DFT results

H_i near HfO2/Ga-terminated GaAs(001) (5.4 Å into the GaAs from interface 2, the lower cation-terminated (001) face of GaAs against HfO2, bonded to 1 As + 1 Ga at charge +1, bonded to 1 Ga at charge -1) was studied in DFT-r2SCAN (remark: one site in one model; a metastable level in HSE06; its depth differs with its charge; the same calculation in HSE06 missed its lab check), where its energy of the 0/-1 transition level relative to the valence-band edge of GaAs equals 0.31 eV.
a V_As–N complex near the interface of Al2O3 with As-terminated GaAs(001) (distance from interface 1 0.7 Å, within GaAs, upper (001) face ending in As and adjoining Al2O3) was studied in TASK (remark: one site in one model; one charge is only metastable; the same calculation in HSE06 missed its lab check), where its energy of the +1/0 transition level relative to the valence-band edge of GaAs equals -0.17 eV.